DFT results

| compound | space group | case | method | remark | result |
|---|---|---|---|---|---|
| zinc-blende aluminum monophosphide | F-43m | Ba_Al | r²SCAN with HSE06 band edges | this method missed its lab check | lower limit of the stable charge states -1 e |
| reaction Al(CH3CH(CH2)CH3)2(hfac)* → Al(CH3CH(CH2)CH3)(hfac)* + CH3CH(CH2)CH3* on Al/Cu-terminated η2-CuAl(001) (axes b < c < a) | - | hfac: hexafluoroacetylacetonate | optB88-vdW//rev-vdW-DF2 | the same calculation in rev-vdW-DF2 missed its lab check; an earlier saddle may be higher | barrier height from the adsorbed reactant to the transition state 0.12 eV; ETS relative to the gas-phase reactant -3.26 eV |
| Pca2₁ HfO₂ with 6.25% Nd on cation sites, compensated by vacancies on 1.56% of O sites | - | (111)-oriented film at 0% epitaxial strain, biaxial, one Hf₃₀Nd₂O₆₃ special quasirandom structure, uniform switching through the t-phase | r²SCAN+rVV10 | the tetragonal structure is distorted | mean anion displacement between the two polarization states, relative to the cations 0.535 Å; effective anion charge averaged over the switching path -1.94 e |
| zinc-blende boron nitride | - | germanium hopping between interstitial positions, path: the lowest for long-range travel, charge +2 | HSE06 | a rival form or path lies close; not checked against measurements | lowest principal value of the migration dipole tensor, P_saddle − ⟨P_ground⟩ with the ground state averaged over its orientations (positive when it dilates the lattice) -30.1 eV; intermediate principal component of the activation elastic dipole, saddle point minus orientation-averaged ground state (positive if it expands the crystal) -5.6 eV; highest principal value of the activation elastic dipole tensor (saddle point minus orientation-averaged ground state, positive for expansion) 36.6 eV |
| adsorbed aniline on the bare (110) face of GaSb | - | molecularly adsorbed at 0.63 per nm² | RPBE-D3//r²SCAN+rVV10 | the same calculation in r2SCAN+rVV10 missed its lab check | E_ads (negative for stable adsorption) -0.99 eV |
| wurtzite AlN (0001) slab model (space group P63mc, 7 cation layers, no substrate) | - | 2×2 lateral cell, 3 adsorbed OH⁻ on the positive polar face and 3 H⁺ on the negative one, 1 Sc on Al sites per 33 Å² in the first cation layer of the positive face | r²SCAN+rVV10 | not checked against measurements; includes a lasting rearrangement of the host | average ECN of Sc 5.1; mean Sc bond distance 2.214 Å; avg. Sc partial charge (Bader) 2.02 e; avg. bond-vector change (far from dopants) 0.00 Å |
| 4H-carborundum | - | Mg_Si-O_C pair, 4H polytype, charge -1, spin 1/2, on the hexagonal site of C and the quasi-cubic site of Si, about Cs symmetry, nucleus: Si with 4 C at 1.88 to 1.90 Å, 2.72 Å from the atom with the most spin, mean of 2 alike | HSE06 | - | spin density integrated over the atom's Voronoi cell 0.056 electrons; site-projected net spin of s character (PAW sphere) 0.004 electrons; site-projected net spin of p character (PAW sphere) 0.002 electrons; atomic d spin population ρd (PAW sphere) 0.013 electrons |
| a-GaZnO (Ga:Zn = 5:1) | - | Ga atom (bonded to 4 O; 3.05 Å from the defect) at two interstitial H from a split H2 (charge 0; as one H on metal and a hydroxyl; the metals nearest to either H are Ga at 1.6 Å, Ga at 2.4 Å, Ga at 2.5 Å, Zn at 2.8 Å and Ga at 3.0 Å) | r²SCAN | not checked against measurements; a learned potential made the glass; with the core hole its sign may differ | ΔEB(Ga 1s, initial state) with respect to the pristine-film Ga average -0.18 eV; initial-state chemical shift of the Ga 1s XPS binding energy from the same atom's defect-free value -0.17 eV |
| the aqueous conversion of [Sc(NO3)(OH)(H2O)4]⁺ (distorted pentagonal bipyramidal, singlet, ligand bound by 2 O) to [Sc(NO3)(OH)(H2O)3]⁺ (octahedral, singlet, ligand bound by 2 O) | - | balanced by liquid water; ligand, in any protonation state: nitrate | PBE0-D3(BJ)/SMD//B3LYP-D4 with no outer waters | not checked against measurements | standard Gibbs energy change at 25 °C 15.5 kJ mol⁻¹ |
| a shorted capacitor of polar (Pca21) HfO2 (111) between Ru(0001) electrodes | - | 6 cation planes thick, hcp Ru strained to fit the film, abrupt single-domain model, polarization counted from cubic fluorite, with 1/2 O added for each outermost cation at its top interface, at the bottom electrode | TASK on r²SCAN+rVV10 geometries | the same calculation in r2SCAN+rVV10 missed its lab check; includes any change in the interface's bonding | electron barrier with polarization pointing away from the electrode minus that with it pointing toward the electrode -0.13 eV |
| bare, unpassivated (-111) surface of the monoclinic polymorph of HfO₂ | - | N atom (in C4H12NSi; bonded to 2 C and Si, and to Hf of the surface) of the adsorbed product of the step SiH2(NEt2)2 → SiH2(NEt2)* + NEt2*, at a coverage of 0.76/nm² | HSE06 ΔSCF on r²SCAN+rVV10 geometries | not checked against measurements; the product may have lower forms | N 1s binding energy shift with respect to N bonded to 2 C and Si in vapour-phase SiH2(NEt2)2 0.86 eV |
| (2×1)-reconstructed Ge(100) surface with one Ge–OH and one Ge–H per dimer, all Ge–OH on the same side of the row | - | Hf atom (in Cl3Hf; bonded to 3 Cl, and to 2 O of the surface) of reacted HfCl4 (split into Cl3HHfO (with OH from the slab, on O) and Cl (on Ge)), at a coverage of 0.78/nm² | HSE06 ΔSCF on r²SCAN+rVV10 geometries | its lab check passed, but had no case like this; its calibration, in a metal, may not carry over; other products may be lower; less sure, as electrons probably drifted into a level that the hole pulls down; less sure for a transition metal in a compound | Hf 4f7/2 binding energy (referenced to the vacuum level of the adsorbate-free surface, calibrated to one measured line) 21.77 eV |
| solution-phase (water) cleavage of Ge-H in cluster Ge(SiH₃)₃-H representing SiGe, by HF accompanied by H₃O⁺ | - | with 3 extra waters treated explicitly, 1 mol L⁻¹ preassembled etchant, direct pathway involving no adduct | LC-ωPBE-D3(BJ)/SMD//B3LYP-D4 | this method missed its lab check | complexation free energy at 25 °C (reactant complex minus separated reactants) 29.2 kJ mol⁻¹; relative Gibbs free energy of the TS for Ge–F formation, Ge–H cleavage and 3 H transfers at 25 °C (separated reactants = 0) 147.0 kJ mol⁻¹; G_rel of the product complex (25 °C, reference: infinitely separated reactants) 31.5 kJ mol⁻¹ |
| amorphous SiO2 with one OH group to six Si (modelled as Si36O75H6) | - | reaction Si-O + CH3OH → Si-OCH3 + H-O of one molecule with one Si-O bond, mean over 3 typical bonds | rev-vdW-DF2 on r²SCAN+rVV10 geometries | barely checked against measurements; the glass is a bond-switching model; probably about 0.2 eV too low, to judge by coupled cluster on molecules; at some sites a higher saddle may lie on the way | ΔE‡ relative to the molecule's lowest minimum beside the bond 1.81 eV |
| a-GaZnO (Ga:Zn = 2:1) | - | O atom (neighbours Ga at 1.81 Å (which has 4 O), Ga at 1.86 Å (4 O), Zn at 1.99 Å (4 O)), no defects, quench #6 | r²SCAN ΔSCF | not checked against measurements; a learned potential made the glass | O 1s core-level shift (CLS) from the mean O binding energy in the pristine film 0.22 eV |
| cadmium(II) telluride | - | Ge_Cd, total magnetic moment 1 μB for q = +1 and 0 μB for q = 0 | HISS + one-dimensional multiphonon theory with HSE06 coupling | other routes probably dominate; depends on where the coupling is taken; such values missed their lab check badly, and real capture can be far faster | direct MPE hole capture cross section at 300 K (initial charge 0) 5.8e-22 cm² |
| hafnium disilicide | Cmcm | free-standing 1.48 nm diameter [100] nanowire, 39 atoms/cell, cell formula Hf₁₃Si₂₆ | RPBE on rescaled r²SCAN geometries | not checked against measurements; partly reconstructed from the ideal cut | per-atom excess energy E_exc vs. bulk (0 K) 0.421 eV atom⁻¹; effective surface energy γ_eff at 0 K (excess energy per nominal area) 1.51 J/m^2 |
| HfZrO4 | Pc | Sb on Hf's site, net spin 1 μB at charge -4 and 0 μB at charge -5 | r²SCAN | one charge is never the lowest (negative U); the same atoms are lower as another defect; an unsure charge correction; such barriers missed their lab check, and real ones can be far lower | electron capture barrier Eb (classical, CCD, initial charge state q = -4) 0.15 eV; Marcus electron-capture barrier, q = -4 0.13 eV |
| bare Mo(110) slab | - | surface Mo atom (bonded to 10 Mo, and to C of the adsorbate; 0.1 Å above the adsorbate-free surface's top heavy atom; one of 2 alike) beside intact adsorbed CH2, at a coverage of 0.89/nm² | PBEsol ΔSCF on r²SCAN+rVV10 geometries | - | Mo 3d5/2 binding energy (referenced to the Fermi level, calibrated to one measured line) 227.76 eV; Mo 3d5/2 relative binding energy (substrate line set to zero) -0.13 eV |
| Si monovacancy near the interface between HfSiO₄ and Si(001) | - | HfSiO₄ on the upper Si(001) face, interface 1, 8.6 Å into the Si, site with 4 Si bonds, EF = E_VBM(Si), μ from Si | HISS | one site in one model; the defect moves or rebonds away from this site; not converged with the cell's size; not checked against measurements | formation energy of the -1 charge state 5.51 eV |
| amorphous InGaZnO_x (In/Ga/Zn molar ratio 1/3/6) | - | O atom (of those within 4 Å) whose 1s level changes most at an O vacancy holding one H (charge -1; with two electrons trapped on metals) | r²SCAN ΔSCF | not checked against measurements; a learned potential made the glass; some sites may ionize in a larger cell; some sites aren't minima in HSE06; some sites include a lasting rearrangement of the glass; most sites are probably less stable than at charge +1 | 1σ scatter in ΔEB(O 1s) over 31 sites 0.39 eV |
| saddle point for the gas-phase VCl₄ + Si₂Cl₆ → V(SiCl₃)Cl₃ + SiCl₄ silylation reaction | - | doublet reaction channel | ωB97X-D3(BJ) | - | interatomic distance R(V-Cl) of the cleaving bond 2.39 Å; Mayer bond order of the scissile vanadium–chlorine bond 0.62; breaking Si–Si bond length 2.67 Å; breaking-bond Si-Si bond order (Mayer) 0.45; forming V–Si bond length 2.75 Å; Mayer bond order of the forming V-Si bond 0.45 |
| reaction CH2C* → CH2* + C* on Al-terminated D023-ZrAl3(110) | - | - | rev-vdW-DF2 | not checked against measurements | energy of reaction with all species adsorbed separately 0.14 eV |
| N on O's site with added H near the interface of amorphous Al2O3 on amorphous In3GaZn2O8 | - | 6.9 Å into the amorphous In3GaZn2O8 from interface 1 | r²SCAN | one site in one model; not checked against measurements | binding energy of H relative to interstitial H at 5.3 Å into the amorphous In₃GaZn₂O₈, positive for bound, EF at the a-In₃GaZn₂O₈ CBM 0.21 eV |